Simulation summary

r²SCAN run on LaN2 (C2/c) finished: total magnetic moment per atom = 0.00 Bohr magnetons per atom
r²SCAN run on SiC7 (P-43m) finished: total magnetic moment per atom = 0.00 Bohr magnetons per atom
r2SCAN+U run on Cu2HfO3 (P63/mcm) finished: total magnetic moment per atom = 0.00 Bohr magnetons per atom
r²SCAN run on cubic BiO2 (Fm-3m, no. 225) finished: total magnetic moment per atom = 0.00 Bohr magnetons per atom
r2SCAN+rVV10 run on hexagonal KNbS2 (P6_3/mmc, no. 194) finished: total magnetic moment per atom = 0.00 Bohr magnetons per atom
r2SCAN+rVV10 run on hexagonal Li3P (P6_3/mmc, no. 194) finished: total magnetic moment per atom = 0.00 Bohr magnetons per atom
r²SCAN run on cubic MgPo (F-43m, no. 216) finished: total magnetic moment per atom = 0.00 Bohr magnetons per atom
r2SCAN+U run on monoclinic Cs2CuVO5 (P2_1/m, no. 11) finished: total magnetic moment per atom = 0.00 Bohr magnetons per atom
GGA-PBEsol run on monoclinic MgTi2N3 (C2/m, no. 12) finished: total magnetic moment per atom = 0.00 Bohr magnetons per atom
r²SCAN run on orthorhombic Cs2GeICl3 (Pnma, no. 62) finished: total magnetic moment per atom = 0.00 Bohr magnetons per atom
r²SCAN run on rhombohedral Ca2Cu3Zn8Al6 (R-3m, no. 166) finished: total magnetic moment per atom = 0.00 Bohr magnetons per atom
r²SCAN run on rhombohedral Ca3SiO5 (R3m) finished: total magnetic moment per atom = 0.00 Bohr magnetons per atom
GGA-PBEsol run on cubic BaTaO3 (Pm-3m, no. 221) finished: total magnetic moment per atom = 0.00 Bohr magnetons per atom
r²SCAN run on monoclinic AlSb7O19 (C2, no. 5) finished: total magnetic moment per atom = 0.00 Bohr magnetons per atom
HSE run on rhombohedral La3Au3BiSb3 (R3c, no. 161) finished: total magnetic moment per atom = 0.00 Bohr magnetons per atom
r²SCAN run on orthorhombic Li3CdZn2In3As3P3 (Pmm2, no. 25) finished: total magnetic moment per atom = 0.00 Bohr magnetons per atom
GGA-PBEsol run on hexagonal Ta2B2N (P-6m2, no. 187) finished: total magnetic moment per atom = 0.00 Bohr magnetons per atom
r²SCAN run on trigonal ZrMo2O8 (P-3m1, no. 164) finished: total magnetic moment per atom = 0.00 Bohr magnetons per atom
r2SCAN+U run on monoclinic Ba3WO6 (C2/c, no. 15) finished: total magnetic moment per atom = 0.00 Bohr magnetons per atom
r²SCAN run on orthorhombic DyWN3 (Pna2_1, no. 33) (remark: 4f moments left out) finished: total magnetic moment per atom = 0.00 Bohr magnetons per atom
r2SCAN+rVV10 run on orthorhombic K3InP2 (Ibam, no. 72) finished: total magnetic moment per atom = 0.00 Bohr magnetons per atom
r²SCAN run on monoclinic HfZrCu (C2/m, no. 12) finished: total magnetic moment per atom = 0.00 Bohr magnetons per atom
r²SCAN run on TiW6Re3 (R-3m) finished: total magnetic moment per atom = 0.00 Bohr magnetons per atom
r²SCAN run on Y2Co2Al (Immm) finished: total magnetic moment per atom = 0.46 Bohr magnetons per atom